First-principles data

## the reaction CH2C(O)CHC(CH)O* → CH2C(O)CHC(C)O* + H* on Ru(10-11)
harmonic transition-state theory on r²SCAN+rVV10//rev-vdW-DF2 results
remark: the same calculation in rev-vdW-DF2 missed its lab check on barriers
log10 of the forward rate constant in s⁻¹ (200 °C): 9.4
log10 of the forward rate constant in s⁻¹ (300 °C): 10.1
log10 of the forward rate constant in s⁻¹ (400 °C): 10.6
log10 of the backward rate constant in s⁻¹ (300 °C, per site at unit coverages): 4.5

## InLu$_{2}$Pd$_{2}$ (P4/mbm), DFT-r2SCAN optimised crystal structure
r²SCAN + Boltzmann transport with a constant mean free path results
remark: this method missed its lab check; the bands' parts of the mean Hall coefficient nearly cancel, so unequal scattering could change even its sign
apparent carrier density from the size of the mean Hall coefficient at 295 K: 3.79 ×10²² cm⁻³
Hall mobility at 295 K per nm of mean free path: 0.842 cm²/(V s)

## amorphous In-Ga-Zn oxide (In:Ga:Zn = 2:3:1), In atom (neighbours O at 2.11, 2.11, 2.13, 2.21, 2.24 and 2.39 Å; nearest metal Ga at 2.87 Å; 4.83 Å from the defect) at an O vacancy (charge +1; the missing O was bonded to 2 In and 2 Ga; nearest metals In at 2.0 Å, In at 2.4 Å, Ga at 2.4 Å, Ga at 2.7 Å and Zn at 3.1 Å)
HSE06 on r²SCAN geometries results
remark: not checked against measurements; a learned potential made the glass; it may ionize in a larger cell; this method's Ga and In couplings were 30 to 70% too small in two measured radicals; the isotropic part lacks core polarization; this form is never the stable one in HSE06
isotropic ¹¹⁵In hyperfine coupling: 93.0 MHz
principal ¹¹⁵In hyperfine value (smallest in size): 92.0 MHz
principal ¹¹⁵In hyperfine value (middle in size): 92.0 MHz
principal ¹¹⁵In hyperfine value (largest in size): 95.0 MHz

## gaseous ZnH, name: zinc monohydride
ωB97X-D3(BJ) results
Zn-H distance: 1.609 Å